compound, symmetry, method, average Ge nearest-neighbor distance [Å]
Ge4SSe2Te, Pm, rev-vdW-DF2, 2.526